Computed values

Crystal; Symmetry; System; Theory; Result
MoCrNiIr; Pmmm, orthorhombic; 193Ir Mössbauer parameters; r2SCAN; "QS(Ir) -0.96 mm/s; electric field gradient V_zz at Ir -6.23 ×10²¹ V/m²; asymmetry parameter of the electric field gradient at Ir 0.08"
CaAu₂S₂; I4₁/amd, tetragonal; 197Au Mössbauer parameters; r2SCAN; "QS(Au) -5.00 mm/s; electric field gradient V_zz at Au -46.1 ×10²¹ V/m²; asymmetry parameter of the electric field gradient at Au 0.36"